Simulation summary

With DFT-PBEsol, we obtain for HoCd$_{2}$ in P6/mmm a largest local magnetic moment (spin contribution) of 3.589 Bohr magnetons.
With BEEF-vdW, we obtain for KMnF$_{2}$Cl$_{2}$ in C2/m (remark: not the ground state) a largest local magnetic moment (spin contribution) of 3.645 Bohr magnetons.